Formula  Functional  Remark  Substitutional Ga energy relative to the most stable Ga site there [eV]  Energy of the Ga_Cu–V_Cu pair relative to the most stable Ga state there [eV]
Ga diffusion in bulk fcc Cu  r²SCAN  this method missed its lab check  0.00  1.04